Computed values

compound & space group & case & method & remark & result \\
\hline
amorphous HfO2 with 6.7 OH per nm² & - & reaction O-H* + Ru(tmm)(CO)3 → O-Ru(CO)3(tmm·H)* (Ru(tmm)(CO)3 = tricarbonyl(trimethylenemethane)ruthenium) at a full inhibitor layer of (dimethylamino)trimethylsilane (bound by SiMe3(NMe2) + H* → SiC3H9* + C2H7N; 2.5 per nm²), 1.19 nm² cell & r²SCAN+rVV10 & not checked against measurements; from a constrained structure, not a true saddle; one patch of a glass that a learned potential made & ΔE_TS (vs. separated reactants) 1.49 eV; ΔE‡ (from the adsorbed state) 2.21 eV; ΔE‡ shift of the TS level by the inhibitor (inhibited − uninhibited, best site on each) 1.19 eV \\
Mo/Mo(211), single adatom & - & - & r²SCAN+rVV10 & this method missed its lab check on metal adatoms; the slab's magnetism may be an artefact & adatom binding energy relative to the free atom (negative = bound) -5.052 eV \\
clean C54-TiSi2(001) & - & reaction Hf(NMe2)4 → Hf(NMe2)3* + NMe2* (Hf(NMe2)4 = tetrakis(dimethylamido)hafnium) at a full inhibitor layer of trimethoxy(propyl)silane (bound by Si(nPr)(OMe)3 → SiC5H13O2* + CH3O*; 1.3 per nm²), slab cell with a surface area of 1.57 nm² & optB88-vdW//r²SCAN+rVV10 & not checked against measurements; from a constrained structure, not a true saddle; the slab has a lower form & ΔE_TS (vs. separated reactants) 0.98 eV; ΔE‡ (from the adsorbed state) 2.00 eV; ΔE‡ shift of the TS level by the inhibitor (inhibited − uninhibited, best site on each) 3.69 eV \\
the gas-phase dissociative ionization e⁻ + W(CO)4(N2) → W(CO)3(N2) + CO⁺ + 2 e⁻ & - & - & ωB97M-V//ωB97X-D3(BJ) & not checked against measurements & thermochemical threshold at 0 K 16.02 eV \\
gas-phase dissociation InMe2(NEtMe) → InMe2 + NEtMe & - & - & r²SCAN-D4//ωB97X-D3(BJ) & not checked against measurements & BDE(0 K) 2.40 eV \\
otherwise clean GaN(10-10) surface & - & reaction C2H5* → H* + C2H4(g) (β-hydride elimination; the group's β H atom goes to a surface Ga atom that is two bonds from its site) at two bonded surface atoms (Ga-C2H5 and N-H), lateral cell area of 1.32 nm² & r²SCAN+rVV10 & not checked against measurements & E_a 1.49 eV; reverse reaction barrier relative to the adsorbed product state 0.16 eV; overall barrier height, largest energy difference between any state and a later, higher one, counting desorption 2.28 eV \\
amorphous In-Ga-Zn oxide (In:Ga:Zn = 4:1:1) & - & O atom (bonded to 4 In; 2.80 Å from the defect) at an O vacancy holding two H (charge +2; as one H on metal and a hydroxyl; the missing O was bonded to 4 In; nearest metals In at 2.1 Å, In at 2.2 Å, In at 2.3 Å, In at 2.7 Å and In at 3.6 Å) & HSE06 on r²SCAN geometries & such values missed their lab check; a learned potential made the glass; includes a lasting rearrangement of the glass; the sign means little, as η is near 1 & ¹⁷O NMR quadrupolar coupling parameter C_Q 4.10 MHz \\
amorphous mixed oxide of indium, gallium and zinc in the atomic proportions 3:2:1 & - & O atom (bonded to 2 In and 2 Ga; 2.47 Å from the defect) at an O vacancy holding two H (charge 0; as two H on metals; the missing O was bonded to 2 In and 1 Zn; nearest metals In at 2.0 Å, Zn at 2.3 Å, In at 2.4 Å, Ga at 2.8 Å and Ga at 3.4 Å) & HSE06 on r²SCAN geometries & such values missed their lab check; a learned potential made the glass & ¹⁷O NMR quadrupolar coupling parameter C_Q -3.05 MHz \\
β-Si3N4 & P63/m & interstitial C, charge +4, Cs symmetry, local vibrational mode: the 2nd highest of 2 & HSE06 at r²SCAN's lattice & - & ω_harm 1424 1/cm \\
otherwise H-passivated Si(001)-2×1 surface with non-rebonded SB steps & - & reaction SiHCl(g) → SiHCl* (addition to dangling bonds; the Si atom bridges the two sites) at two neighbouring atoms of a step's edge (bare Si and bare Si), lateral cell area of 4.73 nm² & RPBE//r²SCAN+rVV10 & not checked against measurements & reaction energy with the separated reactants as the zero of energy, to the product -2.80 eV \\
Zr & P63/mmc & glide on (0001) with slip vector 1/3[1-100] & DFT-r2SCAN & not checked against measurements & γ_us (normal relaxation only) 356 mJ/m²; fraction of the full slip at which the generalized stacking fault energy peaks, relaxed only along the normal 0.7; ideal shear strength (atoms relaxed only normal to the slip plane) 4.04 GPa; γ-surface energy at the full slip vector, atoms relaxed only perpendicular to the slip plane 286 mJ/m² \\
amorphous TiO2 film surface with an areal OH density of 4.1/nm² & - & reaction MoCl5 → MoCl4* + Cl* at a full inhibitor layer of 3-hexyne (bound by hexyne + H* → C6H11*; 2.7 per nm²), less one molecule per cell,, slab cell with a surface area of 1.46 nm² & r²SCAN+rVV10 & not checked against measurements; one patch of a glass that a learned potential made & energy change of reaction from isolated reactants to adsorbed products -1.41 eV \\